DFT results

When AsB<sub>2</sub>Sb in P-4m2, no. 115 (-2.25% [001] uniaxial strain) is calculated with HSE06, the calculated band gap is 1.16 eV.
We ran r2SCAN on SrCaIr4Ge4 in Cmmm and found that its calculated band gap is 0.00 eV.
When Br<sub>5</sub>Na<sub>3</sub>Tl<sub>2</sub> in C2/m, no. 12 is calculated with PBEsol, the calculated band gap is 3.28 eV.
When F<sub>6</sub>Li<sub>2</sub>MoNa in R-3, no. 148 (-3% [0001] uniaxial strain) is calculated with optB88-vdW, the calculated band gap is 1.98 eV.
We ran PBEsol on ZrNi2Sb in P63/mmc and found that its calculated band gap is 0.00 eV.
When D022 Al<sub>3</sub>Ta in I4/mmm, no. 139 ((001)-plane biaxial strain: +2%, cell clamped out of plane) is calculated with HISS+SOC, the calculated band gap is 0.00 eV. Experimentally, unstrained Al3Ta (I4/mmm) has a band gap of 0 eV (metallic, no gap).
When Cu2AlSi2 in P-3m1 is calculated with HISS, the calculated band gap is 0.00 eV.
We ran N12 on KInO2 in P63/mmc and found that its calculated band gap is 2.46 eV.
We ran DD-r²SCANH on hexagonal GaInO<sub>3</sub> in P6<sub>3</sub>/mmc, no. 194 (ε = -2.25% along [11-20], all other strain components zero) and found that its calculated band gap is 4.58 eV. When unstrained GaInO3 (β-Ga2O3 type, C2/m) is measured, the band gap is 3.3 eV (approximate).
We ran HSE06 on KRbAl2Se4 in Pm (on the lattice of KRbAl2S4) and found that its calculated band gap is 3.73 eV.
We ran WC on Cs<sub>2</sub>I<sub>4</sub>Se in I4/mmm, no. 139 ((001)-plane biaxial strain: +2.4%, cell clamped out of plane) and found that its calculated band gap is 1.57 eV.
We ran r2SCAN on Ga5P4As in I-4 and found that its calculated band gap is 1.80 eV. In experiments on GaP0.8As0.2 (alloy, F-43m), the band gap is 2.06 eV (polycrystal, indirect, photovoltaic and luminescence).